{"formula": "ordered Ga₀.₅In₁.₅O₃", "sg": "R3, #146", "xc": "optB88-vdW", "formation energy [eV/atom]": -1.9}
{"formula": "ordered Ge₁.₅Sn₁.₅N₄", "sg": "P-6, #174", "xc": "DFT (PBEsol)", "remark": "doubtful", "formation energy [eV/atom]": 0.1}
{"formula": "ordered SrZr₀.₅Ti₀.₅O₃", "sg": "I4/m, #87", "xc": "r²SCAN+D3(BJ)-ATM", "formation energy [eV/atom]": -3.6}
{"formula": "CuLiS", "sg": "P6₃/mmc, #194", "xc": "revPBE+D3(BJ)", "remark": "doubtful: it includes the strain energy of another functional's geometry", "formation energy [eV/atom]": -0.8}